{"compound": "Sm2NiSnO6", "space_group": "P21/c", "method": "r²SCAN+U", "electrons per atom (filled shells, Sn 5p)": 0.9, "band centre from the valence band top (filled shells, Sn 5p) [eV]": -4.09, "electrons per atom (filled shells, O 2p)": 5.0, "band centre from the valence band top (filled shells, O 2p) [eV]": -2.36}
{"compound": "Eu3Pd2", "space_group": "R-3", "method": "DFT (r2SCAN)", "mean Bader basin volume (Eu) [Å³]": 24.7, "mean Bader basin volume (Pd) [Å³]": 32.0}
{"compound": "praseodymium diphosphide", "space_group": "P21/c", "method": "DFT (r2SCAN)", "colour CIELAB (L*)": 70, "colour CIELAB (a*)": 2, "colour CIELAB (b*)": -1, "colour CIELAB (C*)": 3}
{"compound": "Ca2FeSbO6", "space_group": "P21/m", "method": "r²SCAN+U shifted to the HSE06 gap", "onset of direct absorption at 1 per μm [eV]": 3.71, "calculated onset above band gap [eV]": 0.04, "onset of direct absorption at 10 per μm [eV]": 3.91, "direct absorption at 589 nm [per μm]": 0.00, "efficiency of an ideal solar cell 0.5 μm thick by direct absorption [%]": 0.4}